Calculated properties

According to r²SCAN+rVV10 with HSE06 band edges, a vacancy on the Sn sublattice in SnCdSbP in Cc (growth conditions most conducive to defect formation) has a formation energy with Fermi level at valence band top (charge +2) of 1.68 eV, a formation energy with Fermi level at valence band top (charge +1) of 1.68 eV, a formation energy with Fermi level at valence band top (charge 0) of 1.34 eV, a formation energy with Fermi level at valence band top (charge -1) of 2.19 eV and a formation energy with Fermi level at valence band top (charge -2) of 2.98 eV.

At the r²SCAN with HSE06 band edges level, a vacancy on the S sublattice in ZnAgPS₄ in Pna2₁ (4a (0.17, 0.95, 0.85), allowed μ_i giving the lowest defect ΔH_f) (remark: further charges may be stable) shows a formation energy with Fermi level at valence band top (charge +2) of 0.12 eV, a formation energy with Fermi level at valence band top (charge +1) of 0.72 eV and a formation energy with Fermi level at valence band top (charge 0) of 1.55 eV.

According to r²SCAN with HSE06 band edges, Sn on Ba's site in Ba6SnNb4O18 in R-3m (site 6c at 0 0 0.09, in the growth that favours it most) (remark: further charges may be stable) has a formation energy with Fermi level at valence band top (charge +2) of -3.46 eV, a formation energy with Fermi level at valence band top (charge +1) of -1.42 eV and a formation energy with Fermi level at valence band top (charge 0) of 0.27 eV.

At the r²SCAN+rVV10 with HSE06 band edges level, an O-for-As substitution in Ga₄Sb₃As in I4̄2m (growth conditions most conducive to defect formation) shows a formation energy with Fermi level at valence band top (charge -1) of 2.70 eV, a formation energy with Fermi level at valence band top (charge -2) of 3.90 eV and a formation energy with Fermi level at valence band top (charge -3) of 5.14 eV.